Computed values

Hf6Cd4Tl2N3 (space group C2/m), (001) surface by RPBE (remark: on (001), O next to Cd, H to Tl) → RPBE activation energy for H₂O dissociation from the gas phase 1.28 eV, RPBE transition-state energy for H₂O dissociation 1.28 eV, dissociative chemisorption energy of H₂O with fragments on neighbouring sites at the RPBE level 0.98 eV
Sc₃ZrP₄ (space group Cmmm, #65), (010) face by RPBE (remark: on the ScP side of (010), O next to Sc, H to P and Sc) → RPBE activation energy for H₂O dissociation from the gas phase 0.36 eV, DFT-RPBE H₂O dissociation barrier relative to the adsorbed molecule 0.80 eV, RPBE transition-state energy for H₂O dissociation 0.36 eV
Ir₂₈Zn₂₈B (space group P3, #143), (0001) face by RPBE (remark: on the B side of (0001), with the saddle 0.20 eV below the gas) → RPBE activation energy for H₂O dissociation from the gas phase 0.00 eV
LiPt₈Cu₁₅ (space group Fmmm, #69), (113) face by RPBE (remark: on the LiPt4Cu7 side of (113), O next to Cu and Li, H to Pt) → RPBE activation energy for H₂O dissociation from the gas phase 0.44 eV, DFT-RPBE H₂O dissociation barrier relative to the adsorbed molecule 0.80 eV, RPBE transition-state energy for H₂O dissociation 0.44 eV
Sc₁₅Zr₂₁B₄C₃₆ (space group Cm, #8), (001) face by RPBE (remark: on the second side of (001), with the saddle 0.30 eV below the gas) → RPBE activation energy for H₂O dissociation from the gas phase 0.00 eV
Ta₅Nb₂Ge₄C₄ (space group P2/m, #10), (001) face by RPBE (remark: on (001), next to Ge) → RPBE activation energy for H₂O dissociation from the gas phase 0.74 eV, RPBE transition-state energy for H₂O dissociation 0.74 eV, dissociative chemisorption energy of H₂O with fragments on neighbouring sites at the RPBE level -0.10 eV
Zr₃Au₂C₂ (space group R-3m, #166), (0001) face by RPBE (remark: on (0001), next to Au) → RPBE activation energy for H₂O dissociation from the gas phase 1.73 eV, RPBE transition-state energy for H₂O dissociation 1.73 eV
V₅S₈ (space group C2/m, #12), (001) face by RPBE (remark: on the first side of (001), O next to V, H to S) → RPBE activation energy for H₂O dissociation from the gas phase 0.68 eV, RPBE transition-state energy for H₂O dissociation 0.68 eV, dissociative chemisorption energy of H₂O with fragments on neighbouring sites at the RPBE level 0.33 eV
ReAu₃AlSi (space group P4/nmm, #129), (001) face by RPBE (remark: on the second side of (001), next to Au) → RPBE activation energy for H₂O dissociation from the gas phase 1.60 eV, RPBE transition-state energy for H₂O dissociation 1.60 eV, dissociative chemisorption energy of H₂O with fragments on neighbouring sites at the RPBE level 1.24 eV
Ta₃Nb₄B₄C₄ (space group Immm, #71), (001) face by RPBE (remark: on (001), O next to Nb, H to C and Nb) → RPBE activation energy for H₂O dissociation from the gas phase 0.44 eV, DFT-RPBE H₂O dissociation barrier relative to the adsorbed molecule 0.70 eV, RPBE transition-state energy for H₂O dissociation 0.44 eV
Ni₂ZnAl (space group Fm-3m, #225), (110) face by RPBE (remark: on (110), O next to Al, H to Ni) → RPBE activation energy for H₂O dissociation from the gas phase 0.41 eV, DFT-RPBE H₂O dissociation barrier relative to the adsorbed molecule 0.63 eV, RPBE transition-state energy for H₂O dissociation 0.41 eV
Cu₆Sn₅ (space group C2/c, #15), (112) face by RPBE (remark: on (112), O next to Sn, H to Cu) → RPBE activation energy for H₂O dissociation from the gas phase 1.11 eV, RPBE transition-state energy for H₂O dissociation 1.11 eV
PbLa₃Sb₄Se₄S₈ (space group P1, #1), (100) face by RPBE (remark: on the S side of (100), O next to La, H to La and S) → RPBE activation energy for H₂O dissociation from the gas phase 0.31 eV